When a neutral Cd-on-Zn antisite in CdHg2ZnTe4 [P-4m2] (32-atom cell) is calculated with DFT (LDA), the calculated gap between filled and empty levels is 0.072 eV.
We ran DFT-HSE06 on a neutral vacancy on the germanium sublattice (site 2 of 3) in Sn3Ge3Si8 [R3m, no. 160] (42-atom cell) and found that its calculated gap between filled and empty levels is 0.000 eV.
When neutral interstitial lead in PbVO3Cl [Pnma, no. 62] (48-atom cell) is calculated with DFT-HSE06, the calculated gap between filled and empty levels is 2.361 eV, the net spin moment of the cell is 2 μB and the largest spin moment on one atom is 0.774 μB.
When gold replacing titanium in ramsdellite-type titanium dioxide (1 in 8) is calculated with AK13, the calculated gap between filled and empty levels is 0.571 eV.
When cobalt replacing zinc in chalcopyrite zinc tin arsenide [I-42d, no. 122] (1 in 10) is calculated with DFT (LDA), the calculated gap between filled and empty levels is 0.000 eV.
We ran DFT-HSE06 on a neutral O vacancy (next to 1 Sb and 2 Y) in Y2BiSbO8 [Cmmm] (24-atom cell) and found that its calculated gap between filled and empty levels is 1.111 eV.
We ran evGW0@r2SCAN on rhenium replacing germanium in lithium niobate-type zinc metagermanate (1 in 8) and found that its calculated gap between filled and empty levels is 2.074 eV.
We ran DFT-r2SCAN on a neutral vacancy on the bromine sublattice (site 1 of 2) in Cu2HgBr3I [Cm, no. 8] (35-atom cell) and found that its calculated gap between filled and empty levels is 0.000 eV.